First-principles data

Ca3ThPu2N6 (C2/m)
functional: r2SCAN meta-GGA
Pu magnetic moment: 3.73 μB

monoclinic IrNiMg$_{2}$O$_{6}$ (P2$_{1}$/c)
functional: r2SCAN+U
Ni magnetic moment: -1.54 μB
Ir magnetic moment: 1.06 μB

Rb4ThPu3Se8 (R-3m)
functional: r2SCAN+rVV10
Th magnetic moment: 0.04 μB
Pu magnetic moment: 5.05 μB

tetragonal Pt$_{4}$PdCoFe$_{2}$ (P4mm)
functional: r2SCAN meta-GGA
Co magnetic moment: 2.23 μB
Pd magnetic moment: 0.21 μB

tetragonal La$_{3}$GeN (P4/mbm)
functional: r2SCAN+rVV10
Ge magnetic moment: -0.04 μB

monoclinic Rh$_{4}$Ni$_{5}$Fe$_{2}$ (C2/m)
functional: r2SCAN meta-GGA
Fe magnetic moment: 3.23 μB

tetragonal FeMn$_{4}$Zr$_{5}$ (P4/mmm)
functional: r2SCAN meta-GGA
Fe magnetic moment: 1.78 μB

orthorhombic VRaSe$_{3}$ (Cmc2$_{1}$)
functional: r2SCAN+rVV10
V magnetic moment: 1.12 μB

trigonal Cr$_{2}$CdK$_{3}$Cl$_{9}$ (P$\bar{3}$m1)
functional: r2SCAN+U+rVV10
Cr magnetic moment: 3.52 μB

monoclinic FeZnRbCs$_{5}$O$_{5}$ (Cm)
functional: r2SCAN+U
Fe magnetic moment: 3.24 μB

monoclinic FeK$_{2}$F$_{6}$ (C2/m)
functional: r2SCAN+U
Fe magnetic moment: 3.29 μB

tetragonal Pt$_{3}$Pd$_{12}$Mn (P4/mmm)
functional: r2SCAN meta-GGA
Mn magnetic moment: 4.19 μB

KPu2O7 (Cmmm)
functional: r2SCAN meta-GGA
Pu magnetic moment: 1.43 μB

CaYMn2O6 (Pmn21)
functional: r2SCAN+U
Mn magnetic moment: 3.11 μB

RbAgPu2Se4 (Cmcm)
functional: r2SCAN+rVV10
Pu magnetic moment: 4.84 μB

rhombohedral VS$_{2}$ (R$\bar{3}$m)
functional: r2SCAN+rVV10
V magnetic moment: 1.04 μB

tetragonal Pt$_{4}$PdCo (P4/mmm)
functional: r2SCAN meta-GGA
Co magnetic moment: 2.27 μB
Pd magnetic moment: 0.31 μB

rhombohedral V$_{3}$Tl$_{2}$LiF$_{12}$ (R$\bar{3}$m)
functional: r2SCAN+U
V magnetic moment: 1.51 μB

monoclinic MgSc$_{3}$C (C2/m)
functional: r2SCAN meta-GGA
C magnetic moment: -0.04 μB

tetragonal Co$_{3}$MnU$_{2}$Si$_{4}$ (P$\bar{4}$m2)
functional: r2SCAN meta-GGA
Mn magnetic moment: 2.89 μB

orthorhombic Co$_{3}$Mn$_{2}$Cr (Cmmm)
functional: r2SCAN meta-GGA
Cr magnetic moment: 0.99 μB

Mg2Co3Cu (R-3m)
functional: r2SCAN meta-GGA
Mg magnetic moment: -0.08 μB
Co magnetic moment: 1.73 μB

cubic Co$_{3}$Fe (Fm$\bar{3}$m)
functional: r2SCAN meta-GGA
Fe magnetic moment: 2.94 μB

Co3Pt (I4/mmm)
functional: r2SCAN meta-GGA
Pt magnetic moment: 0.35 μB

tetragonal AgYLa (I4mm)
functional: r2SCAN meta-GGA
La magnetic moment: 0.35 μB
Y magnetic moment: 0.24 μB

trigonal VUSrO$_{6}$ (P312)
functional: r2SCAN+U
U magnetic moment: 0.11 μB
V magnetic moment: 0.78 μB

Sc5Sn2Sb (I4/mcm)
functional: r2SCAN meta-GGA
Sb magnetic moment: -0.05 μB

monoclinic WGdO$_{4}$I (C2/m)
functional: r2SCAN meta-GGA
Gd magnetic moment: 6.87 μB

Y5Re2O12 (C2/m)
functional: r2SCAN meta-GGA
Re magnetic moment: 0.23 μB

orthorhombic IrCo$_{3}$ (Cmmm)
functional: r2SCAN meta-GGA
Ir magnetic moment: 0.74 μB

CsFeO4 (Pnma)
functional: r2SCAN+U
Fe magnetic moment: 0.78 μB

tetragonal ordered W$_{0.5}$Mo$_{0.5}$Ni$_{7}$ (P4/mmm)
functional: r2SCAN meta-GGA
W magnetic moment: -0.06 μB
Mo magnetic moment: -0.05 μB